Simulation summary

formula & space group & theory & remark & formation energy [eV per atom] \\
\hline
RhFeZr$_2$ & #65 & r2SCAN & - & -0.48 \\
PtZr$_3$S$_8$ & #164 & LDA & doubtful: it includes the strain energy of another functional's geometry & -1.40 \\
Sn$_2$ZnNa$_6$ & #12 & BLYP & doubtful: it includes the strain energy of another functional's geometry & -0.23 \\
WTiN & #129 & SCAN & doubtful: it includes the strain energy of another functional's geometry & -1.15 \\